1. isolated Ge adatom on Mo(100): transition-state theory on RPBE with PBEsol's prefactor (remark: the same calculation in r2SCAN+rVV10 missed its lab check on barriers) rate per path of hopping in the easiest direction (25 °C) 2.5e-13 s⁻¹, rate per path of hopping in the easiest direction (100 °C) 3.1e-08 s⁻¹, rate per path of hopping in the easiest direction (250 °C) 0.020 s⁻¹, rate per path of hopping in the easiest direction (400 °C) 32 s⁻¹
2. isolated Pt adatom on strained Al(111) (in-plane ε_xx = ε_yy = −1.5%): transition-state theory on r2SCAN+rVV10 (remark: not checked against measurements) rate per path of hopping in the easiest direction (25 °C) 4.8e+10 s⁻¹, rate per path of hopping in the easiest direction (100 °C) 1.1e+11 s⁻¹
3. adsorbed Pt monomer on ML 1T-SnS₂: transition-state theory on r2SCAN+rVV10 (remark: this method missed its lab check on barriers) rate per path of hopping in the easiest direction (25 °C) 5.7e-19 s⁻¹, rate per path of hopping in the easiest direction (100 °C) 9.8e-13 s⁻¹, rate per path of hopping in the easiest direction (250 °C) 1.2e-05 s⁻¹, rate per path of hopping in the easiest direction (400 °C) 0.11 s⁻¹
4. one Co atom adsorbed on two Ti monolayers grown pseudomorphically on Ta(110): transition-state theory on RPBE with PBEsol's prefactor (remark: not checked against measurements; functionals disagree on its spin; the added element's arrangement is assumed) rate per path of hopping in the easiest direction (25 °C) 6.8e+07 s⁻¹, rate per path of hopping in the easiest direction (100 °C) 5.6e+08 s⁻¹, rate per path of hopping in the easiest direction (250 °C) 6.1e+09 s⁻¹, rate per path of hopping in the easiest direction (400 °C) 2.3e+10 s⁻¹
5. single adatom of Co on Ru(0001) with one quarter of its top-layer sites taken by Pb: transition-state theory on RPBE with PBEsol's prefactor (remark: not checked against measurements; the adatom is metastable, as it's lower once it enters or rearranges the surface; the added element's arrangement is assumed) rate per path of hopping in the easiest direction (25 °C) 0.0041 s⁻¹, rate per path of hopping in the easiest direction (100 °C) 4.8 s⁻¹, rate per path of hopping in the easiest direction (250 °C) 15000 s⁻¹, rate per path of hopping in the easiest direction (400 °C) 1.3e+06 s⁻¹
6. isolated Ag adatom on strained Cu(111) (in-plane ε_xx = ε_yy = −3%): transition-state theory on RPBE with r2SCAN+rVV10's prefactor (remark: not checked against measurements; only a scale, as the barrier is under 3 kT) rate per path of hopping in the easiest direction (25 °C) 4.2e+11 s⁻¹, rate per path of hopping in the easiest direction (100 °C) 5.2e+11 s⁻¹, rate per path of hopping in the easiest direction (250 °C) 6.5e+11 s⁻¹, rate per path of hopping in the easiest direction (400 °C) 7.4e+11 s⁻¹
7. single adatom of Cr on a one-layer-thick MoSe₂ sheet: transition-state theory on rev-vdW-DF2 with r2SCAN+rVV10's prefactor (remark: the same calculation in r2SCAN+rVV10 missed its lab check on barriers; a closer site of lower spin may have been missed) rate per path of hopping in the easiest direction (25 °C) 8.9e+08 s⁻¹, rate per path of hopping in the easiest direction (100 °C) 4.8e+09 s⁻¹, rate per path of hopping in the easiest direction (250 °C) 3.3e+10 s⁻¹, rate per path of hopping in the easiest direction (400 °C) 9.7e+10 s⁻¹
8. a single Co adatom on Ag(100): transition-state theory on r2SCAN+rVV10 (remark: this method missed its lab check on barriers) rate per path of hopping in the easiest direction (25 °C) 8.2 s⁻¹, rate per path of hopping in the easiest direction (100 °C) 1800 s⁻¹, rate per path of hopping in the easiest direction (250 °C) 830000 s⁻¹, rate per path of hopping in the easiest direction (400 °C) 2.5e+07 s⁻¹
9. isolated Mg adatom on Hf(0001): transition-state theory on r2SCAN+rVV10 with PBEsol's prefactor (remark: this method missed its lab check on barriers; the slab's magnetism may be an artefact; only a scale, as the barrier is under 3 kT) rate per path of hopping in the easiest direction (400 °C) 2.1e+11 s⁻¹
10. a single Y adatom on Pd(111): transition-state theory on RPBE with PBEsol's prefactor (remark: the same calculation in r2SCAN+rVV10 missed its lab check on barriers; the slab's magnetism may be an artefact; only a scale, as the barrier is under 3 kT) rate per path of hopping in the easiest direction (100 °C) 1.1e+11 s⁻¹, rate per path of hopping in the easiest direction (250 °C) 2.4e+11 s⁻¹, rate per path of hopping in the easiest direction (400 °C) 3.8e+11 s⁻¹
11. isolated Co adatom on strained Au(111) (in-plane ε_xx = ε_yy = −1.5%): transition-state theory on PBEsol with r2SCAN+rVV10's prefactor (remark: not checked against measurements; only a scale, as the barrier is under 3 kT) rate per path of hopping in the easiest direction (250 °C) 2e+11 s⁻¹, rate per path of hopping in the easiest direction (400 °C) 3.6e+11 s⁻¹
12. a single Ge adatom on Ti(0001): transition-state theory on RPBE (remark: the same calculation in r2SCAN+rVV10 missed its lab check on barriers; the prefactor is assumed, and may be tenfold off) rate per path of hopping in the easiest direction (25 °C) 2.9e+10 s⁻¹, rate per path of hopping in the easiest direction (100 °C) 1.1e+11 s⁻¹, rate per path of hopping in the easiest direction (250 °C) 5.1e+11 s⁻¹
13. a single Bi adatom on Pt(111): transition-state theory on r2SCAN+rVV10 (remark: this method missed its lab check on barriers; the program warned about an electronic state) rate per path of hopping in the easiest direction (25 °C) 1.8e+08 s⁻¹, rate per path of hopping in the easiest direction (100 °C) 1.1e+09 s⁻¹, rate per path of hopping in the easiest direction (250 °C) 9.3e+09 s⁻¹, rate per path of hopping in the easiest direction (400 °C) 3e+10 s⁻¹
14. a single Al adatom on monolayer WSe2: transition-state theory on rev-vdW-DF2 with r2SCAN+rVV10's prefactor (remark: the same calculation in r2SCAN+rVV10 missed its lab check on barriers; the program warned about an electronic state; only a scale, as the barrier is under 3 kT) rate per path of hopping in the easiest direction (400 °C) 2e+11 s⁻¹
15. individual Sb adatom on monolayer graphene: transition-state theory on rev-vdW-DF2 (remark: the same calculation in r2SCAN+rVV10 missed its lab check on barriers; a barrier under about 0.01 eV isn't resolved; the search for paths was incomplete; the prefactor is assumed, and may be tenfold off; only a scale, as the barrier is under 3 kT) rate per path of hopping in the easiest direction (25 °C) 6e+12 s⁻¹, rate per path of hopping in the easiest direction (100 °C) 7.5e+12 s⁻¹, rate per path of hopping in the easiest direction (250 °C) 1.1e+13 s⁻¹, rate per path of hopping in the easiest direction (400 °C) 1.4e+13 s⁻¹
16. a single Pd adatom on bare CoSi2(111), ending in a Si-Co-Si trilayer: transition-state theory on RPBE with r2SCAN+rVV10's prefactor (remark: the same calculation in r2SCAN+rVV10 missed its lab check on barriers) rate per path of hopping in the easiest direction (25 °C) 0.0040 s⁻¹, rate per path of hopping in the easiest direction (100 °C) 4.4 s⁻¹, rate per path of hopping in the easiest direction (250 °C) 13000 s⁻¹, rate per path of hopping in the easiest direction (400 °C) 1.1e+06 s⁻¹
17. single Ti adatom on bare W-terminated WC(0001): transition-state theory on rev-vdW-DF2 with r2SCAN+rVV10's prefactor (remark: the same calculation in r2SCAN+rVV10 missed its lab check on barriers; only a scale, as the barrier is under 3 kT) rate per path of hopping in the easiest direction (250 °C) 1.5e+11 s⁻¹, rate per path of hopping in the easiest direction (400 °C) 2.8e+11 s⁻¹
18. Ge adatom on θ-TaN(0001) with 1 ML NH at the next N sites: transition-state theory on RPBE with rev-vdW-DF2's prefactor (remark: the same calculation in r2SCAN+rVV10 missed its lab check on barriers; an idealized termination) rate per path of hopping in the easiest direction (25 °C) 130000 s⁻¹, rate per path of hopping in the easiest direction (100 °C) 4.1e+06 s⁻¹, rate per path of hopping in the easiest direction (250 °C) 2.2e+08 s⁻¹, rate per path of hopping in the easiest direction (400 °C) 2e+09 s⁻¹